HfZrW3Ti3Si8 [Pmm2]
functional: PBEsol
remark: doubtful: it includes the strain energy of another functional's geometry
energy of mixing from Zr2W3Ti3Si8 and Hf2W3Ti3Si8 in the Pmm2 structure: -0.685 meV/atom